Computed values

Compound, Space group, Case, Functional, Largest spin moment on one atom [μB]
OsVSr₄O₈, Cmmm, -, PBE+U, 1.200
Cs4MnAs2Cl12, R-3m, +1.5% uniaxial strain along [1-100], GGA-PBE, 4.223